First-principles data

LaH2Cl in R-3m, sheet, 2 layers / TASK / electron affinity χ 3.17 eV
La3PAs2 in Immm, orthorhombic, (001) surface, 12.9 Å film / DFT (r2SCAN) / electron affinity χ 3.44 eV
AuSnSb2 in I-42d, tetragonal, (110) surface, 9.0 Å film / DFT (r2SCAN) / electron affinity χ 4.58 eV
Pt2SSe3, freestanding sheet / HISS (remark: doubtful) / electron affinity χ 4.42 eV